Simulation summary

- gamma-SnF2 (P41212): r2SCAN+rVV10 calculated density 5.00 g/cm3, ΔE vs. competing phases 9 meV atom⁻¹, cohesive energy (E<sub>coh</sub>) 4.18 eV atom⁻¹; vs measured: SnF2 (C2/c): cohesive energy = 3.81 eV per atom (heats of formation); SnF2 (monoclinic, C2/c): density = 4.8749 g/cm³ (single crystal, 293 K, buoyancy)
- monoclinic NaAsF<sub>6</sub> (Cm, monoclinic): r²SCAN calculated density 2.85 g/cm3, cohesive energy (E<sub>coh</sub>) 3.71 eV atom⁻¹
- rhombohedral Ca<sub>3</sub>O(OH)<sub>4</sub> (R-3m, rhombohedral): r2SCAN+rVV10 calculated density 2.58 g/cm3, ΔE vs. competing phases 9 meV atom⁻¹, cohesive energy (E<sub>coh</sub>) 4.77 eV atom⁻¹
- O-phase Ti<sub>2</sub>NbAl: r2SCAN+rVV10 calculated density 5.38 g/cm3, ΔE vs. competing phases -15 meV atom⁻¹, cohesive energy (E<sub>coh</sub>) 5.38 eV atom⁻¹, density of states at the Fermi energy 0.70 per eV per atom